At the r²SCAN-D4//ωB97X-D3(BJ) level, the gas-phase reaction Al(CH3)3 + SiH3OSiOSiH3 → Al(Si(CH3)(OSiH3)2)(CH3)2 (second reactant: a molecular model of a twofold Si, which is a silylene; surface modeled: silica) (remark: not checked against measurements; the new group bends back onto the metal, which a surface may not allow) shows a 298 K reaction enthalpy of -150.8 kJ/mol.
According to r²SCAN+rVV10//PBE0-D3(BJ), the gas-phase reaction cyclo[CH(CH2CH3)CH2CH2CH2CH2] → cyclo[CH(CH2)CH2CH2CH2CH2] + CH3 (remark: not checked against measurements) has a ΔH_298K of reaction of 337.9 kJ/mol.
According to r²SCAN-D4//ωB97X-D3(BJ), the gas-phase oxidative addition Ru(chd)(CO)2 + NH3 → RuH(NH2)(chd)(CO)2 (chd: 1,3-cyclohexadiene) (remark: the same calculation in ωB97M-V missed its lab check on transition metals' reaction enthalpies) has a 298 K reaction enthalpy of 5.7 kJ/mol.
At the PBE0-D3(BJ) level, the gas-phase reaction SiH3(vinyl) → SiH2 + C2H4 (remark: not checked against measurements) shows a ΔH_298K for the reaction of 240.3 kJ/mol and a reaction entropy at 298 K and 1 bar of 140 J/(mol K).
At the ωB97M-V//ωB97X-D3(BJ) level, the homogeneous gas-phase silylation step Zn(C$_2$H$_5$)$_2$ + Si$_2$H$_6$ → Zn(C$_2$H$_5$)(SiH$_3$) + SiH$_3$CH$_2$CH$_3$ (remark: not checked against measurements) shows a 298 K reaction enthalpy of -47.7 kJ/mol, a reaction free energy ΔG at 100 °C and 1 bar of -52.7 kJ/mol, a reaction free energy ΔG at 200 °C and 1 bar of -53.9 kJ/mol, a reaction free energy ΔG at 300 °C and 1 bar of -55.1 kJ/mol and a reaction free energy ΔG at 400 °C and 1 bar of -56.3 kJ/mol.
At the CCSD(T)//ωB97X-D3(BJ) level, the vapor-phase ligand metathesis of Rh(CH$_2$CHCH$_2$)(CO)$_2$ with Al(CH$_3$)$_3$ giving Rh(CH$_3$)(CO)$_2$ and Al(CH$_2$CHCH$_2$)(CH$_3$)$_2$ (remark: not checked against measurements) shows a 298 K reaction enthalpy of 165.0 kJ/mol.
According to PW6B95-D3(BJ)//ωB97X-D3(BJ), the vapor-phase ligand metathesis of Ga(CH$_3$)$_3$ with Si$_2$H$_6$ giving GaH(CH$_3$)$_2$ and CH$_3$SiH$_2$SiH$_3$ (remark: not checked against measurements) has a 298 K reaction enthalpy of -6.9 kJ/mol.
At the r²SCAN-D4//PBE0-D3(BJ) level, the gas-phase reaction Al(N(CH3)2)2Br → Al(N(CH3)2)(CH3N)Br + CH3 (remark: not checked against measurements) shows a ΔH_298K of reaction of 325.9 kJ/mol.
According to PW6B95-D3(BJ)//ωB97X-D3(BJ), the gas-phase protolysis SiH2Cl2 + (CH3)3CNH2 → SiH2ClNHC(CH3)3 + HCl has a 298 K reaction enthalpy of 22.6 kJ/mol.
At the ωB97M-V//PBE0-D3(BJ) level, the gas-phase reaction AlCl3 + HF → AlFCl2 + HCl shows a ΔH_298K for the reaction of -23.2 kJ/mol, a reaction Gibbs free energy at 298 K and 1 bar of -26 kJ/mol, a reaction Gibbs free energy at 500 K and 1 bar of -29 kJ/mol and a reaction Gibbs free energy at 700 K and 1 bar of -31 kJ/mol.
At the PBE0-D3(BJ) level, the gas-phase reaction Ti(OtBu)4 + H2 → TiH(OtBu)3 + tBuOH (remark: not checked against measurements) shows a ΔH_298K for the reaction of 141.1 kJ/mol and a reaction entropy at 298 K and 1 bar of 58 J/(mol K).
At the PW6B95-D3(BJ)//ωB97X-D3(BJ) level, the vapor-phase ligand metathesis of GeCl$_4$ with BH$_3$ giving GeHCl$_3$ and BH$_2$Cl (remark: not checked against measurements) shows a 298 K reaction enthalpy of -42.9 kJ/mol.